Task: estimate the DD-PBE0 on HSE06 geometries result for a $\mathrm{v_{O}}$-$\mathrm{Ca_{Zr}}$ pair in monoclinic ZrO$_{2}$ (P2$_{1}$/c) (charge -1, spin 1/2, on the O site with 3 Zr at a mean 2.09 Å, about C1 symmetry, nucleus: Zr with 6 O at 2.04 to 2.26 Å, with the most spin) (remark: hardly checked against measurements for such a metal; much of the isotropic part may be the PAW potential's error; the isotropic part is numerically unsure by about 3 MHz; the orbital term is left out, and may be large; the isotropic part lacks core polarization).
Answer: ⁹¹Zr isotropic hyperfine coupling constant -92.6 MHz

Q: What does HSE06 give for a $\mathrm{O_{i}}$-$\mathrm{Si_{Hf}}$ pair in ordered Hf$_{0.5}$Zr$_{0.5}$O$_{2}$ (Pc) (polar orthorhombic phase, Hf and Zr in alternate (001) planes, charge +1, spin 1/2, about C1 symmetry, nucleus: Zr with 7 O at 2.03 to 2.31 Å, 2.91 Å from the atom with the most spin) (remark: this charge is never the stable one; the isotropic part is numerically unsure by about 3 MHz; the isotropic part lacks core polarization)?
A: The ⁹¹Zr isotropic hyperfine coupling constant is -2.51 MHz.